Simulation summary

With r2SCAN meta-GGA, we obtain for Co4GaGe3 (R3) a largest atomic moment of 0.89 μB, a magnetisation of 0.36 T, a size of the spin polarisation at Fermi level of 100 % and a lead of parallel spins over the best other order of 15 meV per magnetic atom.
With r2SCAN meta-GGA, we obtain for Sr5Sn2Ge (I4/mmm) (remark: the magnetic order is undecided) a largest atomic moment of 0.16 μB, a magnetisation of 0.01 T, a size of the spin polarisation at Fermi level of 8 % and a lead of parallel spins over the best other order of 0.0 meV per magnetic atom.